Simulation summary

Compound & Space group & System & Method & Density of states within about 0.4 eV of the Fermi energy [states/eV per atom] \\
\hline
6R-TaSe2 & R3m & - & LDA & 0.542 \\
C4NbSi2Ta & P3m1 & 1/1 superlattice & PBEsol & 0.367 \\
IrPtCo2Si4 & Pm & 2 + 2 superlattice & PBE & 0.351 \\
Ge2PdPt & Pmc2_1 & - & PBEsol & 0.290 \\